DFT results

Calculations on YMnC₂ (P6₃/mmc) with HSE yield a density of states within about 0.4 eV of the Fermi level of 0.204 states/eV per atom, a spin polarisation near the Fermi level of -23.15 % and a largest spin moment on one atom of 3.568 μB.

With GGA-PBEsol, we obtain for PdCuAg₆ (Fmmm) (remark: doubtful: it relaxed to a cell whose proportions differ from the given one's by over 8%) a density of states within about 0.4 eV of the Fermi level of 0.321 states/eV per atom.

With r²SCAN, we obtain for a neutral missing Hf atom (VHf) (next to 12 Al and 4 Hf) in Hf₃NbAl₈ (R3m) (cell size N_atoms = 48) a density of states within about 0.4 eV of the Fermi level of 0.397 states/eV per atom.

Calculations on Nb incorporated on the Pt sublattice (NbPt) in Cu3Au-type MnPt₃ (substituted fraction x = 1/24) with r²SCAN yield a density of states within about 0.4 eV of the Fermi level of 0.581 states/eV per atom, a spin polarisation near the Fermi level of 9.37 % and a largest spin moment on one atom of 4.147 μB.